First-principles data

r²SCAN predicts that InAuSb2(11-20) (P3m1, trigonal) (6.4 Å film) has an E_vac − E_CBM of 4.7 eV. GGA-PBEsol gives Co-site Ir (next to 4 Al and 4 Hf) in HfCo3Al2 (P-3m1, trigonal) (1 in 18) a substitution energy E_sub of -0.6 eV. r²SCAN gives Cd substituting for Cu in CuSbF6 (P-31c) (1 in 6) a mean density of states in a window of roughly ±0.4 eV centred on E_F of 0.151 states/eV per atom. HSE predicts that NaLiH2S2 (C2) has an a-axis lattice constant of 5.791 Å, a lattice constant b of 5.781 Å and a cell parameter along the c axis of 6.699 Å. r²SCAN gives W-site Er in tetragonal tungstic oxide (P4/ncc, tetragonal) (25% Er) a net spin magnetic moment per cell of 6 μB and a largest local spin magnetic moment μ_spin of 3.258 μB. rev-vdW-DF2 gives PdAuIn(11-20) (R-3m, rhombohedral) (8.8 Å film) a work function Φ of 4.6 eV. HSE gives a neutral Sn-site vacancy (site 3 of 3) in Sr2Pd3InSn4 (P-4m2, tetragonal) (30-atom cell) a mean density of states in a window of roughly ±0.4 eV centred on E_F of 0.402 states/eV per atom. r2SCAN+D3(BJ) predicts that ScBiTe3 (R3m) has a formation energy per atom of -0.8 eV per atom. GGA-PBEsol predicts that Sn-site Ga in CaPtSn (P31m, trigonal) (1 in 9) has a mean density of states in a window of roughly ±0.4 eV centred on E_F of 0.474 states/eV per atom. HSE gives Sr2PdAg (P2_1/m, monoclinic) a mean density of states in a window of roughly ±0.4 eV centred on E_F of 0.413 states/eV per atom. vdW-DF-cx gives Fe substituting for Ni in Mg4NiO5 (C2/m) (1 in 5) a theoretical widest DOS gap near the Fermi level E_F of 1.122 eV and a theoretical HOMO-LUMO energy gap ΔE_HL of 0.018 eV. HSE predicts that a (11-20) thin film of BeZnS2 (about 7 Å thick ({110} on the underlying cubic axes), with Se for the outermost S) has an E_vac − E_CBM of 2.8 eV. HSE gives Se-site Bi (next to 4 Cu) in ordered Cu2Te0.5Se2.5 (Pmmn, orthorhombic) (1 in 20) a mean density of states in a window of roughly ±0.4 eV centred on E_F of 0.438 states/eV per atom. GGA-PBEsol gives a neutral Sn-on-Ge antisite (next to 1 Si and 3 Sn) in Sn3GeSi2 (Cm, monoclinic) (36-atom cell, from the pure elements) an E_f of 0.2 eV. DD-RSH-CAM gives Sn substituting for Si in ZnIn2SiO6 (R-3) (1 in 4) a theoretical widest DOS gap near the Fermi level E_F of 4.137 eV and a theoretical HOMO-LUMO energy gap ΔE_HL of 4.137 eV. r²SCAN predicts that ordered CaY2Al0.5Ga0.5O (I4/mmm, tetragonal) has a shear sound speed (polycrystalline) of 3.607 km/s and a Θ_D (elastic) of 429.9 K. LDA gives Ba2TlNbO6 (R-3, rhombohedral) a theoretical widest DOS gap near the Fermi level E_F of 2.224 eV and a theoretical HOMO-LUMO energy gap ΔE_HL of 2.224 eV. GGA-PBEsol gives Ca2Mn2VO8 (C2, monoclinic) a VRH shear modulus G of 57.63 GPa, an E_VRH of 151.5 GPa, a frequency of the highest optical mode at Γ in the computed cell of 689.7 cm-1, a largest local spin magnetic moment μ_spin of 2.567 μB, a Ca2V3O8–Ca2Mn3O8 mixing energy (C2/m endmembers as reference) of -12.80 meV atom⁻¹ and a Poisson's ratio (Hill) of 0.314. HSE06+D3(BJ) gives a free-standing 2D crystal of ordered In0.75Ga0.25Se0.75S0.25 (Pm, monoclinic) (2 layers) (remark: doubtful) an E_vac − E_CBM of 4.1 eV. GGA-PBEsol gives N substituting for O (next to 2 In and 1 Sc) in K2ScInO4 (P2/m) (1 in 16) a theoretical HOMO-LUMO energy gap ΔE_HL of 0.346 eV. WC gives ordered AlP0.5As0.5 (I-42d, tetragonal) a formation energy per atom of -0.5 eV per atom. PBEsol+SOC gives a (001) thin film of Nb2Ru (about 10 Å thick) a mean density of states in a window of roughly ±0.2 eV centred on E_F of 1.497 states/eV per atom. r²SCAN gives Ca2HfBiO6 (C2/m) a theoretical bandgap of 0.0 eV. GGA-PBEsol predicts that a neutral Cl-site vacancy (site 2 of 2) in Rb4HCl2Br (P2/m, monoclinic) (32-atom cell) has a net spin magnetic moment per cell of 1 μB and a largest local spin magnetic moment μ_spin of 0.017 μB.